amorphous In-Ga-Zn oxide (In:Ga:Zn = 1:1:2), O atom (bonded to 2 Ga and 1 Zn at 1.84 to 1.95 Å), defect-free, quenched sample 2 | r2SCAN meta-GGA (remark: such values missed their lab check; a learned potential made the glass) | quadrupole coupling C_Q of ¹⁷O: 4.94 MHz | field-gradient asymmetry η: 0.24
polar orthorhombic (Pca21) ZrO2 with Y on 6.25% of the cation sites and Ta on 6.25% of the cation sites, stress-free, one quasi-random Zr28Y2Ta2O64 cell, uniform polarization reversal with oxygen crossing the cation planes, through Pbcm | r²SCAN+rVV10 (remark: this method missed its lab check; real films switch at far lower fields) | intrinsic coercive field from the path's steepest slope (forward): 13.8 MV/cm | intrinsic coercive field from the path's steepest slope (backward): 13.9 MV/cm
hydroxyl-terminated α-Al₂O₃(0001), 15.3 bridging OH per nm², reaction (O)2AlMe* + H2O → (O)2Al(OH)* + CH4 (co-reactant's ligand exchange; following O-H* + AlMe3 → O-AlMe2* + CH4 and then O-H* + O-AlMe2* → (O)2AlMe* + CH4; the grafted Al is bonded to one Al, two O and one OH of the surface), 1.37 nm² supercell | rev-vdW-DF2//r²SCAN+rVV10 (remark: not checked against measurements) | adsorption energy before reaction (negative if bound): -0.64 eV | reaction energy (from the separated reactants to the separated products): -0.85 eV | reaction energy (from the separated reactants to the separated products, at the best site found): -1.35 eV | reaction energy (from the separated reactants to the adsorbed products, before desorption): -0.99 eV | desorption energy of the gaseous product: 0.14 eV
non-crystalline In–Ga–Zn oxide with [In]:[Ga]:[Zn] = 2:1:2, Zn atom (bonded to 4 O at 1.92 to 2.02 Å), undefected host, quenched structure no. 1 | LAK on r²SCAN geometries (remark: such values missed their lab check; a learned potential made the glass) | quadrupole coupling C_Q of ⁶⁷Zn: 22.3 MHz
AlClF₂* on Al/Rh-terminated RhAl(110) | rev-vdW-DF2 (remark: this method missed its lab check on binding energies; some starts fell apart, so it may be short-lived) | harmonic free energy of adsorption at 10 Pa (200 °C): -0.72 eV | harmonic free energy of adsorption at 10 Pa (300 °C): -0.46 eV | harmonic free energy of adsorption at 10 Pa (400 °C): -0.20 eV
clean (0001) surface of ruthenium, reaction HfCp(NMe2)3 → C11H22HfN3* + H* (by C-H scission; HfCp(NMe2)3 = (cyclopentadienyl)tris(dimethylamido)hafnium), surface cell area 1.01 nm² | r²SCAN+rVV10 (remark: not checked against measurements) | reaction energy (from the separated reactants to the adsorbed products): -4.08 eV
HfCp(NMe2)3 adsorbed on bare TiN(111), ending in Ti, molecular adsorption, coverage 0.68 nm⁻² | r²SCAN+rVV10 (remark: partly dissociated, with a bond stretched by over 18%; the slab's magnetism is unchecked; the slab's magnetism is probably much exaggerated; at best metastable, as a reacted form is lower in r2SCAN+rVV10) | deformation energy of the surface: 0.08 eV | deformation energy of the adsorbate: 4.86 eV | interaction energy of the deformed adsorbate and surface: -8.33 eV | nonlocal dispersion term of the adsorption energy: -0.90 eV
the gas-phase dissociative electron attachment e⁻ + ZrCl3(OMe) → ZrCl3⁻ + OCH3 | r²SCAN-D4//ωB97X-D3(BJ) (remark: not checked against measurements; a ground state's spin is unsure) | thermochemical threshold energy at 0 K: 3.54 eV
unsupported (100) nanosheet comprising 8 cationic layers of t-ZrO₂ (P42/nmc), pristine surface, indexed using lattice parameters 3.6, 3.6 and 5.2 Å | r²SCAN on r²SCAN+rVV10 geometries (remark: not checked against measurements) | energy of the crystal that it was cut from relative to the bulk monoclinic (P21/c) phase: 79.8 meV per cation
GaN, layered hexagonal, buckling suppressed by constraint, Sc dopant on 29.2% of cation sites, zero stress, one Ga₃₄Sc₁₄N₄₈ special quasirandom structure (SQS) | DFT-LDA (remark: not checked against measurements) | energy relative to the wurtzite phase: 217.1 meV per formula unit
non-crystalline In–Ga–Zn oxide with [In]:[Ga]:[Zn] = 3:1:1, H atom (neighbours Zn at 1.68 Å (which has 3 O), In at 1.84 Å (5 O); nearest O at 2.73 and 2.78 Å) at an O vacancy holding two H (charge 0; as two H on metals; the missing O was bonded to 3 In; nearest metals In at 2.0 Å, In at 2.2 Å, In at 2.5 Å, Zn at 2.6 Å and In at 3.6 Å) | LAK on r²SCAN geometries (remark: such values missed their lab check, which had only other elements; a learned potential made the glass) | quadrupole coupling C_Q of ²H: 0.074 MHz | field-gradient asymmetry η: 0.18
antipolar orthorhombic (Pbca) HfO2 with Ni on 3.12% of the cation sites and compensating vacancies on 1.56% of the O sites, stress-free, one quasi-random Hf31NiO63 cell | HSE06 on r²SCAN+rVV10 geometries (remark: not checked against measurements) | highest filled level relative to the polar Pca21 phase's (aligned at the anions): -0.15 eV | lowest empty level relative to the polar Pca21 phase's (aligned at the anions): -0.03 eV
ordered Hf₀.₅Zr₀.₅O₂ (space group P1̄, #2), F_O, ordered alloy, host site 2i (neighbors: 1 × Hf, 2 × Zr, 1 × O, ⟨d⟩ = 2.20 Å), μ_i = μ_i(pure element) | HSE06 hybrid DFT (remark: not checked against measurements) | formation energy with Fermi level in mid gap: -1.08 eV | most stable charge with Fermi level in mid gap: 1 e | formation energy with Fermi level at valence band top (charge +1): -3.81 eV | formation energy with Fermi level at valence band top (charge 0): 1.41 eV
the gas-phase reaction [Mg(NEtMe)2]2 → 2 Mg(NEtMe)2 | a collision-limit estimate on ωB97M-V//PBE0-D3(BJ) (remark: not checked against measurements) | log10 of an upper bound on the high-pressure rate constant in s⁻¹ (200 °C): -7.4 | log10 of an upper bound on the high-pressure rate constant in s⁻¹ (300 °C): -2.5 | log10 of an upper bound on the high-pressure rate constant in s⁻¹ (400 °C): 0.9
As-for-In substitution in a freestanding monolayer of InSe | dielectric-dependent range-separated hybrid r²SCAN (remark: a charge is only barely stable; such values missed their lab check) | transition level above valence band (-1/-2): 3.16 eV | transition level below conduction band (-1/-2): 0.01 eV | transition level relative to the vacuum level (-1/-2): -3.78 eV
Mo (space group Im3̄m, #229), (Va_Mo–Zr_Mo) defect complex, lowest-energy state along the hop path | RPBE (remark: the same calculation in PBEsol missed its lab check) | relaxation volume: -0.3 Å³
gas-phase DEA reaction ZrCl₃(OSiH₃) + e⁻ → ZrCl₂(OSiH₃)⁻ + Cl | r²SCAN-D4//ωB97X-D3(BJ) (remark: not checked against measurements) | thermochemical threshold energy at 0 K: 4.04 eV
Mg_Rh substitutional defect 3.3 Å beneath the Si-terminated MnP-type RhSi(011) surface, unit cell with b < a < c | BEEF-vdW on rescaled rev-vdW-DF2 geometries (remark: the same calculation in rev-vdW-DF2 missed its lab check on pure metals) | substitution energy (Mg taken from solid Mg, Rh returned to solid Rh): 1.75 eV
gaseous Pt(acac)⁻, triplet, anion of: (acetylacetonato)platinum | ωB97M-V//ωB97X-D3(BJ) (remark: the singlet is spin-contaminated, so the true gap may differ much) | electronic energy of the singlet relative to the triplet: 0.18 eV
Ba₃Ga₂Al₃ (space group P6₃/mmc, #194), r²SCAN geometry | HSE06 hybrid DFT | ballistic conductance per area (across the (0001) plane): 0.237 ×10¹⁵ S/m² | ballistic conductance per area (across the (10-10) plane): 0.229 ×10¹⁵ S/m² | ballistic conductance per area (across the (11-20) plane): 0.231 ×10¹⁵ S/m² | ballistic conductance per area (across the (10-11) plane): 0.240 ×10¹⁵ S/m²
gaseous TaCl5(CO)⁻, doublet, anion of: carbonylpentachlorotantalum | ωB97X-D3(BJ) | largest Cl-Ta-Cl angle: 180 degrees
conversion of adsorbed MoO₂Cl₂ and adsorbed SiH₃ into adsorbed MoO₂Cl and adsorbed SiH₃Cl on Si-terminated Mo₃Si(110) | rev-vdW-DF2 (remark: this method puts whole depositions too far uphill) | reaction energy (each species adsorbed separately): -0.21 eV
amorphous In-Ga-Zn oxide (In:Ga:Zn = 1:3:2), Ga atom (bonded to 4 O; 3.20 Å from the defect) at an O vacancy holding one H (charge -1; as H on metal; the missing O was bonded to 1 Ga and 3 Zn; nearest metals Ga at 1.6 Å, Zn at 1.6 Å, Ga at 2.0 Å, Ga at 3.2 Å and Ga at 3.3 Å) | LAK on r²SCAN geometries (remark: such values missed their lab check; a learned potential made the glass; it may ionize in a larger cell; metals trap two of the electrons, and in HSE06 such forms are almost never as stable as charge +1) | quadrupole coupling C_Q of ⁷¹Ga: 13.0 MHz
Al₂SiO₅ (amorphous), reaction Si-O + H2O → Si-OH + H-O of one molecule with one Si-O bond, mean value for 3 representative bonds | rev-vdW-DF2 on r²SCAN+rVV10 geometries (remark: barely checked against measurements; a learned potential made the glass; probably about 0.2 eV too low, to judge by coupled cluster on molecules; the search is unsure in glasses with a metal; at some sites the attacked bond doesn't fully break; includes the molecule's move from another atom, where it may react more easily; at some sites a higher saddle may lie on the way) | activation barrier (from the molecule's lowest state beside the bond): 2.19 eV